Computed values

According to DFT-r2SCAN, an O atom (bonded to 1 In, 1 Ga and 1 Zn; 3.15 Å from the defect) at an O vacancy holding one H (charge +1; as H on metal; the missing O was bonded to 2 In and 2 Zn; nearest metals Zn at 1.9 Å, In at 2.0 Å, In at 2.4 Å, Zn at 2.5 Å and Zn at 3.8 Å) in amorphous InGaZnO₄ (remark: not checked against measurements; a learned potential made the glass; without the cell's charged background, about 0.2 eV higher per unit of positive charge; with the core hole its sign may differ) has an initial-state chemical shift of the O 1s binding energy from its mean in the defect-free film of -0.55 eV and an initial-state O 1s core-level binding energy shift relative to the same atom in the defect-free structure of 0.18 eV.